DFT results

compound & space group & theory & result \\
\hline
Ga3Pd2Y2 & C2/m & DFT (r2SCAN) & 4p orbital population per Ga atom (occupied states) 2.3; occupied Ga 4p band center relative to the Fermi level -2.92 eV \\
NaAg4F7 & P1 & DFT (r2SCAN) & 4d orbital population per Ag atom (occupied states) 9.6; DOS-weighted average of E − E_VBM over occupied Ag 4d states -1.81 eV; 2p orbital population per F atom (occupied states) 5.7; DOS-weighted average of E − E_VBM over occupied F 2p states -3.68 eV \\
C2SZnZr4 & P-6m2 & DFT (r2SCAN) & 3p orbital population per S atom (occupied states) 4.6; occupied S 3p band center relative to the Fermi level -5.00 eV \\
CsF6GaTl2 & R-3m & DFT (r2SCAN) & 5p orbital population per Cs atom (occupied states) 5.9; DOS-weighted average of E − E_VBM over occupied Cs 5p states -5.62 eV; 6s orbital population per Tl atom (occupied states) 1.8; DOS-weighted average of E − E_VBM over occupied Tl 6s states -1.74 eV; 6p orbital population per Tl atom (occupied states) 0.4; DOS-weighted average of E − E_VBM over occupied Tl 6p states -2.38 eV \\
Rb6Ba4Cu12Se13 & Im-3 & r2SCAN+rVV10 & 4p orbital population per Rb atom (occupied states) 6.0; DOS-weighted average of E − E_VBM over occupied Rb 4p states -12.00 eV; 5p orbital population per Ba atom (occupied states) 6.0; DOS-weighted average of E − E_VBM over occupied Ba 5p states -13.22 eV; 3d orbital population per Cu atom (occupied states) 9.8; DOS-weighted average of E − E_VBM over occupied Cu 3d states -2.15 eV \\
Ba2LaMoO6 & P2_1/c & r2SCAN+U & 5p orbital population per Ba atom (occupied states) 5.9; DOS-weighted average of E − E_VBM over occupied Ba 5p states -12.45 eV; 5d orbital population per La atom (occupied states) 1.3; DOS-weighted average of E − E_VBM over occupied La 5d states -3.70 eV; 4f orbital population per La atom (occupied states) 0.3; DOS-weighted average of E − E_VBM over occupied La 4f states -2.77 eV \\
As4NiPd3Ti3 & Pm & DFT (r2SCAN) & 3d orbital population per Ti atom (occupied states) 2.9; occupied Ti 3d band center relative to the Fermi level -2.25 eV; 3d orbital population per Ni atom (occupied states) 8.9; occupied Ni 3d band center relative to the Fermi level -2.14 eV; 4d orbital population per Pd atom (occupied states) 9.2; occupied Pd 4d band center relative to the Fermi level -3.76 eV \\
Nb12In3Si & Pmmm & DFT (r2SCAN) & 3p orbital population per Si atom (occupied states) 2.8; occupied Si 3p band center relative to the Fermi level -3.39 eV \\
Cl6IP & P-42_1m & r2SCAN+rVV10 & 3p orbital population per P atom (occupied states) 1.6; DOS-weighted average of E − E_VBM over occupied P 3p states -7.41 eV; 5p orbital population per I atom (occupied states) 4.8; DOS-weighted average of E − E_VBM over occupied I 5p states -1.18 eV; 3p orbital population per Cl atom (occupied states) 5.2; DOS-weighted average of E − E_VBM over occupied Cl 3p states -3.56 eV \\
Ag3Te4Ti & P-43m & r2SCAN+rVV10 & 4d orbital population per Ag atom (occupied states) 9.8; occupied Ag 4d band center relative to the Fermi level -4.19 eV; 3d orbital population per Ti atom (occupied states) 2.9; occupied Ti 3d band center relative to the Fermi level -1.39 eV; 5s orbital population per Te atom (occupied states) 1.8; occupied Te 5s band center relative to the Fermi level -10.85 eV \\
AlGa3Pd4Sr2 & P-4m2 & DFT (r2SCAN) & 4d orbital population per Pd atom (occupied states) 9.4; occupied Pd 4d band center relative to the Fermi level -3.44 eV; 4s orbital population per Ga atom (occupied states) 1.3; occupied Ga 4s band center relative to the Fermi level -6.52 eV; 4p orbital population per Ga atom (occupied states) 2.3; occupied Ga 4p band center relative to the Fermi level -2.70 eV \\
AgF6GaK2 & Fm-3m & DFT (r2SCAN) & 3p orbital population per K atom (occupied states) 6.0; DOS-weighted average of E − E_VBM over occupied K 3p states -12.56 eV; 4d orbital population per Ag atom (occupied states) 9.9; DOS-weighted average of E − E_VBM over occupied Ag 4d states -0.88 eV; 4s orbital population per Ga atom (occupied states) 0.4; DOS-weighted average of E − E_VBM over occupied Ga 4s states -7.45 eV \\
IrLa6Rh2 & P2_1/c & DFT (r2SCAN) & 5d orbital population per La atom (occupied states) 2.1; occupied La 5d band center relative to the Fermi level -1.86 eV; 4f orbital population per La atom (occupied states) 0.2; occupied La 4f band center relative to the Fermi level -2.08 eV; 4d orbital population per Rh atom (occupied states) 8.3; occupied Rh 4d band center relative to the Fermi level -2.52 eV \\
AlLaNi4 & Cmmm & DFT (r2SCAN) & 3p orbital population per Al atom (occupied states) 2.4; occupied Al 3p band center relative to the Fermi level -3.35 eV \\
As4Ba3Ta & Pnma & r2SCAN+rVV10 & 5p orbital population per Ba atom (occupied states) 6.0; occupied Ba 5p band center relative to the Fermi level -13.52 eV; 5d orbital population per Ta atom (occupied states) 4.0; occupied Ta 5d band center relative to the Fermi level -2.36 eV; 4s orbital population per As atom (occupied states) 1.7; occupied As 4s band center relative to the Fermi level -10.12 eV \\
AsCCr2 & P6_3/mmc & DFT (r2SCAN) & 3d orbital population per Cr atom (occupied states) 5.0; occupied Cr 3d band center relative to the Fermi level -2.54 eV; 2p orbital population per C atom (occupied states) 3.4; occupied C 2p band center relative to the Fermi level -4.13 eV; 4s orbital population per As atom (occupied states) 1.6; occupied As 4s band center relative to the Fermi level -11.52 eV \\
Fe3MgO8Zn2 & R-3m & r2SCAN+U & 3d orbital population per Zn atom (occupied states) 9.9; occupied Zn 3d band center relative to the Fermi level -4.84 eV; 3d orbital population per Fe atom (occupied states) 5.6; occupied Fe 3d band center relative to the Fermi level -6.03 eV; 2p orbital population per O atom (occupied states) 5.2; occupied O 2p band center relative to the Fermi level -3.17 eV \\
C16H17IN2O3 & P-1 & r2SCAN+rVV10 & 2p orbital population per N atom (occupied states) 3.6; DOS-weighted average of E − E_VBM over occupied N 2p states -4.89 eV; 5p orbital population per I atom (occupied states) 4.9; DOS-weighted average of E − E_VBM over occupied I 5p states -1.53 eV \\
C22H40N2O4 & P-1 & r2SCAN+rVV10 & 2p orbital population per N atom (occupied states) 3.6; DOS-weighted average of E − E_VBM over occupied N 2p states -4.12 eV \\
Ge4La2MnPd3 & P-4m2 & DFT (r2SCAN) & 5d orbital population per La atom (occupied states) 2.1; occupied La 5d band center relative to the Fermi level -2.48 eV; 4f orbital population per La atom (occupied states) 0.2; occupied La 4f band center relative to the Fermi level -1.77 eV; 3d orbital population per Mn atom (occupied states) 5.5; occupied Mn 3d band center relative to the Fermi level -3.20 eV \\
C16H20N2O6 & P-1 & r2SCAN+rVV10 & 2p orbital population per C atom (occupied states) 2.8; DOS-weighted average of E − E_VBM over occupied C 2p states -4.96 eV; 1s orbital population per H atom (occupied states) 0.7; DOS-weighted average of E − E_VBM over occupied H 1s states -5.57 eV; 2p orbital population per O atom (occupied states) 4.6; DOS-weighted average of E − E_VBM over occupied O 2p states -3.26 eV \\
Bi5SnSr8 & I-4 & r2SCAN+rVV10 & 5s orbital population per Sn atom (occupied states) 1.8; occupied Sn 5s band center relative to the Fermi level -6.81 eV; 5p orbital population per Sn atom (occupied states) 3.5; occupied Sn 5p band center relative to the Fermi level -1.29 eV; 6s orbital population per Bi atom (occupied states) 1.8; occupied Bi 6s band center relative to the Fermi level -9.82 eV \\
AuIn2PtSr & P4/nmm & DFT (r2SCAN) & 5p orbital population per In atom (occupied states) 2.3; occupied In 5p band center relative to the Fermi level -2.92 eV \\
NiSn3Sr & Pmn2_1 & DFT (r2SCAN) & 3d orbital population per Ni atom (occupied states) 8.9; occupied Ni 3d band center relative to the Fermi level -1.98 eV; 5s orbital population per Sn atom (occupied states) 1.6; occupied Sn 5s band center relative to the Fermi level -7.10 eV; 5p orbital population per Sn atom (occupied states) 2.9; occupied Sn 5p band center relative to the Fermi level -2.51 eV \\
Ba2CoGe4Ni4 & C2/m & DFT (r2SCAN) & 4s orbital population per Ge atom (occupied states) 1.6; occupied Ge 4s band center relative to the Fermi level -8.91 eV; 4p orbital population per Ge atom (occupied states) 3.4; occupied Ge 4p band center relative to the Fermi level -3.07 eV \\
HfSc2Se4 & Cmmm & DFT (r2SCAN) & 3d orbital population per Sc atom (occupied states) 1.9; 5d orbital population per Hf atom (occupied states) 2.9; 4p orbital population per Se atom (occupied states) 4.6; occupied Se 4p band center relative to the Fermi level -4.53 eV \\
CoEr2Ge2 & C2/m & DFT (r2SCAN) & 5d orbital population per Er atom (occupied states) 2.2; occupied Er 5d band center relative to the Fermi level -2.54 eV; 3d orbital population per Co atom (occupied states) 7.9; occupied Co 3d band center relative to the Fermi level -1.62 eV; 4s orbital population per Ge atom (occupied states) 1.3; occupied Ge 4s band center relative to the Fermi level -8.96 eV \\
PdTe2Th & P3m1 & r2SCAN+rVV10 & 4d orbital population per Pd atom (occupied states) 9.2; DOS-weighted average of E − E_VBM over occupied Pd 4d states -3.17 eV; 6d orbital population per Th atom (occupied states) 2.5; 5f orbital population per Th atom (occupied states) 0.6; DOS-weighted average of E − E_VBM over occupied Th 5f states -2.18 eV; 5s orbital population per Te atom (occupied states) 1.7 \\
KHSi2O5 & Pnma & DFT (r2SCAN) & 3p orbital population per K atom (occupied states) 6.0; DOS-weighted average of E − E_VBM over occupied K 3p states -10.70 eV; 1s orbital population per H atom (occupied states) 0.4; DOS-weighted average of E − E_VBM over occupied H 1s states -5.77 eV; 3p orbital population per Si atom (occupied states) 0.9; DOS-weighted average of E − E_VBM over occupied Si 3p states -4.38 eV \\
BaGeO5Ti & C2/c & DFT (r2SCAN) & 4p orbital population per Ge atom (occupied states) 1.0; DOS-weighted average of E − E_VBM over occupied Ge 4p states -3.80 eV; 2p orbital population per O atom (occupied states) 5.1; DOS-weighted average of E − E_VBM over occupied O 2p states -1.95 eV \\
InOsPbTh2 & P2_1/m & DFT (r2SCAN) & 6p orbital population per Pb atom (occupied states) 2.5; occupied Pb 6p band center relative to the Fermi level -2.24 eV \\
Cd3O4Rb2 & C2/c & DFT (r2SCAN) & 4p orbital population per Rb atom (occupied states) 6.0; DOS-weighted average of E − E_VBM over occupied Rb 4p states -10.25 eV; 4d orbital population per Cd atom (occupied states) 9.9; DOS-weighted average of E − E_VBM over occupied Cd 4d states -6.71 eV; 2p orbital population per O atom (occupied states) 5.3; DOS-weighted average of E − E_VBM over occupied O 2p states -1.47 eV \\